First-principles data

* the reaction CH2CHCH* → CHCHCH* + H* on Si-terminated IrSi(011) (axes b < a < c): harmonic transition-state theory on rev-vdW-DF2 (remark: this method missed its lab check on barriers) log10 of the forward rate constant in s⁻¹ (200 °C) 7.7, log10 of the forward rate constant in s⁻¹ (300 °C) 8.6, log10 of the forward rate constant in s⁻¹ (400 °C) 9.3, log10 of the backward rate constant in s⁻¹ (300 °C, per site at unit coverages) 8.9
* Al(CH2CHCH2)(N(CH3)2)(a) → Al(CH2CHCH2)(a) + N(CH3)2(a) on mixed Al/Ir-terminated IrAl (110): harmonic transition-state theory on optB88-vdW//rev-vdW-DF2 (remark: the same calculation in rev-vdW-DF2 missed its lab check on barriers) log10 of the forward rate constant in s⁻¹ (200 °C) 3.1, log10 of the forward rate constant in s⁻¹ (300 °C) 5.1, log10 of the forward rate constant in s⁻¹ (400 °C) 6.4, log10 of the backward rate constant in s⁻¹ (300 °C, per site at unit coverages) 12.0
* the reaction CH2CNH* → CH2CN* + H* on Ni-terminated δ-Ni2Si(100) (axes b < a < c): harmonic transition-state theory on optB88-vdW//rev-vdW-DF2 (remark: the same calculation in rev-vdW-DF2 missed its lab check on barriers) log10 of the forward rate constant in s⁻¹ (200 °C) 3.7, log10 of the forward rate constant in s⁻¹ (300 °C) 5.5, log10 of the forward rate constant in s⁻¹ (400 °C) 6.9, log10 of the backward rate constant in s⁻¹ (300 °C, per site at unit coverages) 3.8, log10 of the reaction probability per collision from the gas (300 °C) 0.0
* CH2CHCH2(ads) → CH2CHCH(ads) + H(ads) on the Ni(111) surface: harmonic transition-state theory on RPBE//rev-vdW-DF2 log10 of the forward rate constant in s⁻¹ (200 °C) 7.5, log10 of the forward rate constant in s⁻¹ (300 °C) 8.5, log10 of the forward rate constant in s⁻¹ (400 °C) 9.2, log10 of the backward rate constant in s⁻¹ (300 °C, per site at unit coverages) 8.5
* ligand dissociation step on Cu(111) (SiH2OC(CF3)(CHC(CF3)(O))* → hfac* + SiH2*), hfac: hexafluoroacetylacetonate: harmonic transition-state theory on optB88-vdW//rev-vdW-DF2 (remark: the same calculation in rev-vdW-DF2 missed its lab check on barriers) log10 of the forward rate constant in s⁻¹ (200 °C) 6.3, log10 of the forward rate constant in s⁻¹ (300 °C) 7.4, log10 of the forward rate constant in s⁻¹ (400 °C) 8.2, log10 of the backward rate constant in s⁻¹ (300 °C, per site at unit coverages) 12.2
* bond scission of adsorbed Al(CH3)Br that gives AlBr* and CH3* on the Al-terminated (110) surface of Al3Ti: harmonic transition-state theory on RPBE//rev-vdW-DF2 log10 of the forward rate constant in s⁻¹ (200 °C) 7.4, log10 of the forward rate constant in s⁻¹ (300 °C) 8.3, log10 of the forward rate constant in s⁻¹ (400 °C) 8.9, log10 of the backward rate constant in s⁻¹ (300 °C, per site at unit coverages) 11.3
* elementary step Al(CH3)2Cl* → Al(CH3)2* + Cl* over Al/Ni-terminated NiAl(110) with 12.8 Al adatoms per nm², periodic surface cell of 0.94 square nanometres: harmonic transition-state theory on rev-vdW-DF2 (remark: this method missed its lab check on clean surfaces' barriers; may be too fast, as any rise to the separated fragments isn't counted; further bonds break past the saddle) log10 of the forward rate constant in s⁻¹ (200 °C) 8.9, log10 of the forward rate constant in s⁻¹ (300 °C) 9.6, log10 of the forward rate constant in s⁻¹ (400 °C) 10.0, log10 of the reaction probability per collision from the gas (300 °C) 0.0
* breakdown of CHCC already adsorbed on Al/Co-terminated CoAl(110) into CH* and C2*: harmonic transition-state theory on RPBE//rev-vdW-DF2 (remark: the barrier may be too low, as DFT didn't follow the whole path) log10 of the forward rate constant in s⁻¹ (200 °C) 5.9, log10 of the forward rate constant in s⁻¹ (300 °C) 7.1, log10 of the forward rate constant in s⁻¹ (400 °C) 8.0
* the reaction MoCp2* → Mo(cyclo[CCHCHCHCH])(Cp)* + H* on Mo(110): harmonic transition-state theory on optB88-vdW//rev-vdW-DF2 (remark: the same calculation in rev-vdW-DF2 missed its lab check on barriers) log10 of the forward rate constant in s⁻¹ (200 °C) 4.9, log10 of the forward rate constant in s⁻¹ (300 °C) 6.4, log10 of the forward rate constant in s⁻¹ (400 °C) 7.4, log10 of the backward rate constant in s⁻¹ (300 °C, per site at unit coverages) -0.3
* elementary step cyclo[C(CH2)CHCHCHCH]* → cyclo[C(CH)CHCHCHCH]* + H* over Si-terminated PtSi(011) (lattice parameters b < a < c): harmonic transition-state theory on optB88-vdW//rev-vdW-DF2 (remark: the same calculation in rev-vdW-DF2 missed its lab check on barriers) log10 of the forward rate constant in s⁻¹ (200 °C) -6.1, log10 of the forward rate constant in s⁻¹ (300 °C) -2.7, log10 of the forward rate constant in s⁻¹ (400 °C) -0.2, log10 of the backward rate constant in s⁻¹ (300 °C, per site at unit coverages) 1.0, log10 of the reaction probability per collision from the gas (300 °C) 0.0
* reaction Ru(cod)(CO)* → Ru(CO)* + cod* on Ru(0001), cod: 1,5-cyclooctadiene: harmonic transition-state theory on r²SCAN+rVV10//rev-vdW-DF2 (remark: the same calculation in rev-vdW-DF2 missed its lab check on barriers; the barrier may be too low, as DFT didn't follow the whole path; DFT didn't follow the whole path) log10 of the forward rate constant in s⁻¹ (200 °C) 2.7, log10 of the forward rate constant in s⁻¹ (300 °C) 4.5, log10 of the forward rate constant in s⁻¹ (400 °C) 5.7, log10 of the backward rate constant in s⁻¹ (300 °C, per site at unit coverages) 3.9
* CH3CO* → CH3* + CO* on Ir(111): harmonic transition-state theory on RPBE//rev-vdW-DF2 log10 of the forward rate constant in s⁻¹ (200 °C) -0.3, log10 of the forward rate constant in s⁻¹ (300 °C) 2.0, log10 of the forward rate constant in s⁻¹ (400 °C) 3.7, log10 of the backward rate constant in s⁻¹ (300 °C, per site at unit coverages) -5.1
* loss of one Cl atom from adsorbed MoCl4 to the surface, forming MoCl3* and Cl*, on Si-terminated Mo3Si(110): harmonic transition-state theory on r²SCAN+rVV10//rev-vdW-DF2 (remark: the same calculation in rev-vdW-DF2 missed its lab check on barriers; it probably has a faster way to split) log10 of the forward rate constant in s⁻¹ (200 °C) 11.7, log10 of the forward rate constant in s⁻¹ (300 °C) 11.9, log10 of the forward rate constant in s⁻¹ (400 °C) 12.1, log10 of the backward rate constant in s⁻¹ (300 °C, per site at unit coverages) 7.2, log10 of the reaction probability per collision from the gas (300 °C) 0.0
* surface reaction Al(CH3)2Cl(a) → Al(CH3)Cl(a) + CH3(a) on Al-terminated θ-CuAl2(001) in the presence of preadsorbed Cu (21.9 atoms nm⁻²), periodic surface cell of 1.46 square nanometres: harmonic transition-state theory on optB88-vdW//rev-vdW-DF2 (remark: the same calculation in rev-vdW-DF2 missed its lab check on clean surfaces' barriers; the surface itself rearranges; the layer rearranges into a lower form than its reference; an adsorbed state may be short-lived; it may split as it lands; the layer has a lower arrangement that the search missed; the barrier may be too high, as the path starts above the reactants' lowest state; counts from the reactant's rearranged layer; the top may be too high, as its layer is in a higher form than the reactant's; the layer is metastable; may be too fast, as any rise to the separated fragments isn't counted) log10 of the forward rate constant in s⁻¹ (200 °C) 4.3, log10 of the forward rate constant in s⁻¹ (300 °C) 5.9, log10 of the forward rate constant in s⁻¹ (400 °C) 7.0
* CH3CH2CH2CH(ads) → CH3CH2CH2C(ads) + H(ads) on the Rh(111) surface: harmonic transition-state theory on optB88-vdW//rev-vdW-DF2 (remark: the same calculation in rev-vdW-DF2 missed its lab check on barriers) log10 of the forward rate constant in s⁻¹ (200 °C) 12.9, log10 of the forward rate constant in s⁻¹ (300 °C) 12.9, log10 of the forward rate constant in s⁻¹ (400 °C) 12.9, log10 of the backward rate constant in s⁻¹ (300 °C, per site at unit coverages) 5.9
* dissociation step Mo(NH)(PF3)2(ad) → Mo(PF3)2(ad) + NH(ad) on β-Mo2N(001) with mixed Mo/N termination: harmonic transition-state theory on rev-vdW-DF2 (remark: this method missed its lab check on barriers) log10 of the forward rate constant in s⁻¹ (200 °C) 8.3, log10 of the forward rate constant in s⁻¹ (300 °C) 9.1, log10 of the forward rate constant in s⁻¹ (400 °C) 9.8, log10 of the backward rate constant in s⁻¹ (300 °C, per site at unit coverages) 8.1